Simulation summary

Ba2SmZrO6 (C2/m, monoclinic) was studied in PBEsol, where its lowest optical phonon at the zone centre (negative if imaginary) equals 51.78 cm⁻¹. Within PET-OMat-S (machine-learned potential), In4Al2PSb5 (P3m1, trigonal) is found to have a lowest optical phonon at the zone centre (negative if imaginary) of 22.33 cm⁻¹. Ag2HgSiSTe3 (Cm, monoclinic) was studied in PBEsol, where its lowest optical phonon at the zone centre (negative if imaginary) equals 23.33 cm⁻¹. Fe5Al4Si (P4/mmm, tetragonal) (under biaxial strain of -3% in the (110) plane) was studied in PET-OMat-S (machine-learned potential), where its lowest optical phonon at the zone centre (negative if imaginary) equals 100.2 cm⁻¹. Within PET-MAD-S 1.6 (machine-learned potential), Ca3NF3 (P21/m) is found to have a lowest optical phonon at the zone centre (negative if imaginary) of 80.12 cm⁻¹. BiInSb2S6 (Cm) (at 2 GPa) was studied in PET-OMat-S+D3(BJ) (machine-learned potential), where its lowest optical phonon at the zone centre (negative if imaginary) equals 53.66 cm⁻¹. Hf4AuZn (Cmmm, orthorhombic) was studied in HSE06, where its lowest optical phonon at the zone centre (negative if imaginary) equals 62.91 cm⁻¹. ZnPbP2 (I-42d, tetragonal) was studied in PBEsol, where its lowest optical phonon at the zone centre (negative if imaginary) equals 58.42 cm⁻¹, its mean lattice thermal conductivity at 300 K equals 17.72 W/(m K), its lattice thermal conductivity across the c axis at 300 K equals 17.97 W/(m K), its lattice thermal conductivity along the c axis at 300 K equals 17.22 W/(m K) and its mean lattice thermal conductivity at 300 K with a single isotope of each element equals 18.27 W/(m K). Within GFN1-xTB (tight binding), WSSe (R3m, rhombohedral) ((0001) plane strained biaxially by +1.5%, remaining dimensions unchanged) (remark: doubtful: it relaxed to a cell whose proportions differ from the given one's by over 8%) is found to have a lowest optical phonon at the zone centre (negative if imaginary) of 210.5 cm⁻¹. Within PBEsol, Zr3PdAu5Al3 (Imm2, orthorhombic) is found to have a lowest optical phonon at the zone centre (negative if imaginary) of 28.15 cm⁻¹. Within r²SCAN, SrTiO3 (strontium titanate) (P2_1/m, monoclinic) (uniaxial strain ε = +3% along [001]) is found to have a lowest optical phonon at the zone centre (negative if imaginary) of 60.98 cm⁻¹, a mean electronic relative permittivity of 3.327 and a long-wavelength refractive index (mean over directions) of 1.824. As measured, unstrained SrTiO3 (Pm-3m) has an electronic permittivity of 6.1 (refractive index squared). As measured, unstrained SrTiO3 (cubic, Pm-3m) has a refractive index of 2.41 (mean index). sphalerite (zinc sulfide) ([110]–[001] shear strain: +2.25%) was studied in BLYP+D3(BJ), where its lowest optical phonon at the zone centre (negative if imaginary) equals 278.0 cm⁻¹, its mean electronic relative permittivity equals 5.883 and its long-wavelength refractive index (mean over directions) equals 2.425. Experiment gives unstrained ZnS (F-43m) a refractive index of 2.26 (infrared ATR material). Experiment gives unstrained ZnS (zincblende, F-43m) an electronic permittivity of 5.07.